formula & symmetry & method & result \\
\hline
Cd$_{3}$Hg$_{3}$S$_{2}$Se$_{2}$Te$_{2}$ & Cm & PET-OMAD-S (machine-learned potential) & polycrystalline transverse sound velocity 1.423 km s⁻¹; elastic-constant Debye temperature T$_{D}$ 155.4 K \\
Cl$_{2}$Li$_{5}$N & R-3m & vdW-DF3-opt2 & atomic volume 13.5 Å³ per atom \\
ordered Mg$_{0.4}$Cd$_{0.6}$S$_{0.8}$Se$_{0.2}$ & R3m & mBJ & CBM effective mass 0.28 mₑ \\
CaGeTe2 & C2/m & WC & atomic volume 28.7 Å³ per atom \\